Simulation summary

| Formula | Space group | Case | Theory | Remark | Result | lab value |
|---|---|---|---|---|---|---|
| B2 HfCo | Pm-3m | - | GGA-PBEsol | not the ground state | a 3.123 Å; crystal density 12.94 g/cm³; average distance from each atom to its closest neighbor 2.705 Å; smallest interatomic separation 2.705 Å | a = 3.165 Å (primitive cubic, powder, mechanically alloyed) |
| (110)-oriented TiCo2Be surface | Fm-3m | film thickness 5.9 Å | r²SCAN | - | density of states within about 0.2 eV of the Fermi energy 0.880 states/eV per atom | - |
| (11-20)-oriented GaAlN2 surface | R3m | film thickness 9.4 Å | optB86b-vdW | - | valence band maximum below the vacuum level 5.81 eV | - |
| SnGe15 | P3m1 | Sn_i (q = 0) center, Sn-rich case, periodic cell with 48 atoms | GGA-PBE | doubtful: it includes the strain energy of another functional's geometry | energy of formation 2.89 eV | - |